DFT results

YSi3 in I4/mmm, no. 139, substitutional molybdenum on the yttrium site (site 2 of 2), with 25% molybdenum
functional: r2SCAN+SOC
density of states within about 0.4 eV of the Fermi energy: 0.371 states/eV per atom